Calculated properties

We ran DFT (PBEsol) on AlSc3O (Pmmm, no. 47) (remark: without LO-TO splitting) and found that its top zone-centre optical mode is 503 cm^-1. When ScInS2 (P63/mmc) (-4.5% biaxial strain in the (0001) plane, other dimensions held) is calculated with HSE06 hybrid DFT (remark: without LO-TO splitting), the top zone-centre optical mode is 414 cm^-1. We ran r2SCAN meta-GGA on CdAg2I4 (P-42m, no. 111) (remark: without LO-TO splitting) and found that its top zone-centre optical mode is 141 cm^-1. We ran DFT (PBEsol) on PbLaAgSeTe2 (Cmcm) (remark: without LO-TO splitting) and found that its top zone-centre optical mode is 152 cm^-1. When SnZrCl6 (R-3) is calculated with r2SCAN+D3(BJ) (remark: without LO-TO splitting), the top zone-centre optical mode is 327 cm^-1. We ran DFT (PBEsol) on ordered LiGa0.5Al0.5Se2 (I-42m, no. 121) (remark: without LO-TO splitting) and found that its top zone-centre optical mode is 398 cm^-1. We ran DFT-LDA on SnHgSe2 (P63mc) (remark: without LO-TO splitting) and found that its top zone-centre optical mode is 213 cm^-1. We ran DFT (PBEsol) on Zr4GaN3 (Pm-3m) (remark: without LO-TO splitting) and found that its top zone-centre optical mode is 425 cm^-1. When La6InAgZn4 (I4/mmm) (-2.4% uniaxial strain along [001]) is calculated with DFT (PBEsol) (remark: without LO-TO splitting), the top zone-centre optical mode is 139 cm^-1. When AuRhIr2Ba2B4 (C222, no. 21) is calculated with PET-OMat-S (machine-learned potential) (remark: without LO-TO splitting), the top zone-centre optical mode is 638 cm^-1. When Sn3AgAu4 (Pmm2, no. 25) (+2% uniaxial deformation along [001]) is calculated with r2SCAN meta-GGA (remark: without LO-TO splitting), the top zone-centre optical mode is 169 cm^-1. When BaFCl (P4/nmm, no. 129) (with the lattice vectors of EuFCl) is calculated with r2SCAN meta-GGA (remark: without LO-TO splitting), the top zone-centre optical mode is 352 cm^-1. When NaScTe2 (P-421m, no. 113) is calculated with DFT (PBEsol) (remark: without LO-TO splitting), the top zone-centre optical mode is 259 cm^-1. When ordered K2NaAs0.5P0.5 (P-6m2, no. 187) is calculated with HSE06 hybrid DFT (remark: without LO-TO splitting), the top zone-centre optical mode is 170 cm^-1. We ran PET-OMat-S (machine-learned potential) on Sn2BaS3 (C2/c, no. 15) (remark: without LO-TO splitting) and found that its top zone-centre optical mode is 285 cm^-1. When paramontroseite VO2 (Pnma, no. 62) (+2% (001) biaxial strain, out-of-plane dimension fixed) is calculated with DFT (PBEsol) (remark: without LO-TO splitting), the top zone-centre optical mode is 624 cm^-1. Measurements on unstrained VO2 (low-temperature phase, P21/c) find a highest zone-centre phonon of 710 cm⁻¹ (infrared-active, E perpendicular to a_m, infrared spectroscopy). We ran rVV10 on W2Nb2O11 (R-3m, no. 166) (remark: without LO-TO splitting) and found that its top zone-centre optical mode is 1005 cm^-1. When HfBa2Se4 (I4/mmm, no. 139) (+1.5% (001) biaxial strain, out-of-plane dimension fixed) is calculated with DFT (PBEsol) (remark: without LO-TO splitting), the top zone-centre optical mode is 220 cm^-1. We ran HSE12 on delta-SnAu (remark: without LO-TO splitting) and found that its top zone-centre optical mode is 156 cm^-1. When Ag2PtSc (P4/mmm, no. 123) (at 10 GPa) is calculated with r2SCAN meta-GGA (remark: without LO-TO splitting), the top zone-centre optical mode is 233 cm^-1. When K4OBrI (I4mm, no. 107) is calculated with DFT (PBEsol) (remark: without LO-TO splitting), the top zone-centre optical mode is 282 cm^-1. When GeS2 (I-42d, no. 122) (-1.5% (001) biaxial strain) is calculated with HISS (remark: without LO-TO splitting), the top zone-centre optical mode is 429 cm^-1. We ran HSE06+D3(BJ) on 1T-NbSe2 (P-3m1, no. 164) (+5.4% shear deformation between [11-20] and [0001]) (remark: without LO-TO splitting) and found that its top zone-centre optical mode is 336 cm^-1. When SnNiP (F-43m, no. 216) is calculated with DFT (PBEsol) (remark: without LO-TO splitting), the top zone-centre optical mode is 193 cm^-1.